- pristine ruthenium (0001) substrate, surface Ru atom (bonded to 9 Ru, and to Ti of the adsorbate; level with the adsorbate-free surface's top heavy atom) beside intact adsorbed TiI4, surface concentration Γ = 0.99 nm⁻²: r2SCAN ΔSCF on r2SCAN+rVV10 geometries (remark: its lab check passed, but had no case like this; partly dissociated, with a bond stretched by over 18%; at best metastable, as a reacted form is lower) core-level Ru 3d5/2 binding energy (from the Fermi level, calibrated to one measured line) 279.65 eV, core-level Ru 3d5/2 binding-energy shift (relative to the substrate's own line) -0.34 eV, initial-state part of the Ru 3d5/2 shift (relative to the substrate's own line) -0.59 eV, final-state (screening) part of the Ru 3d5/2 shift (relative to the substrate's own line) 0.25 eV